| compound | space group | system | theory | remark | result |
|---|---|---|---|---|---|
| rock-salt manganous oxide | Fm-3m | (110) surface, 6.3 Å slab | GGA-PBE | not the ground state | electronic density of states near the Fermi level (within about 0.2 eV) 0.557 states/eV per atom; spin polarization near E_F 32.11 %; maximum spin magnetic moment on a single atom 4.389 μB |
| C2As2Te | P-3m1 | 2D form, 2-layer stack | PBE+D3(BJ) | - | electronic density of states near the Fermi level (within about 0.2 eV) 0.219 states/eV per atom |
| ZnSnPAs | R3m | - | GGA-PBEsol | - | electronic density of states near the Fermi level (within about 0.2 eV) 0.125 states/eV per atom |
| HfNbCN | R3m | (11-20) surface, 9.6 Å film | GGA-PBE | doubtful | electronic density of states near the Fermi level (within about 0.2 eV) 0.293 states/eV per atom |
| PdPtSbBi | P3m1 | - | BLYP | - | electronic density of states near the Fermi level (within about 0.2 eV) 0.524 states/eV per atom; mean magnitude of the group velocity on the Fermi surface 7.333 10⁵ m/s |
| ZrWC2 | P-6m2 | (11-20) surface, 9.1 Å film | GGA-PBEsol | - | electronic density of states near the Fermi level (within about 0.2 eV) 0.617 states/eV per atom |
| Co2PBr | P-6m2 | - | LDA | - | electronic density of states near the Fermi level (within about 0.2 eV) 0.526 states/eV per atom; mean magnitude of the group velocity on the Fermi surface 2.128 10⁵ m/s |
| YGa3 | P63/mmc | (0001) surface, 6.8 Å slab | GGA-PBE | doubtful | electronic density of states near the Fermi level (within about 0.2 eV) 0.417 states/eV per atom |
| vanadium(IV) selenide | P-3m1 | 2D form, layer count 1 | vdW-DF-cx | not the ground state | electronic density of states near the Fermi level (within about 0.2 eV) 0.654 states/eV per atom; spin polarization near E_F -10.73 %; maximum spin magnetic moment on a single atom 0.428 μB |
| VCoAg | Imm2 | (100) surface, 7.5 Å slab | GGA-PBE | doubtful | electronic density of states near the Fermi level (within about 0.2 eV) 1.112 states/eV per atom |
| Hf4CN | Cmmm | (010) surface, 15.2 Å slab | GGA-PBE | - | electronic density of states near the Fermi level (within about 0.2 eV) 0.629 states/eV per atom |
| IrNiSi2 | Pmc21 | (010) surface, 6.0 Å slab | GGA-PBE | - | electronic density of states near the Fermi level (within about 0.2 eV) 0.635 states/eV per atom |
| TiCo2Mn | Fm-3m | (110) surface, 8.0 Å slab | RPBE | doubtful | electronic density of states near the Fermi level (within about 0.2 eV) 0.671 states/eV per atom; spin polarization near E_F 0.23 %; maximum spin magnetic moment on a single atom 3.273 μB |
| TaWSe4 | C2/m | 2D form, layer count 1 | r2SCAN+D3(BJ)-ATM | - | electronic density of states near the Fermi level (within about 0.2 eV) 0.497 states/eV per atom |
| Li2Ga | Cmcm | (010) surface, 4.7 Å slab | LDA | - | electronic density of states near the Fermi level (within about 0.2 eV) 0.518 states/eV per atom |
| LaTh3Zn2 | Fmm2 | (110) surface, 4.8 Å slab | r2SCAN+SOC | doubtful | electronic density of states near the Fermi level (within about 0.2 eV) 1.331 states/eV per atom |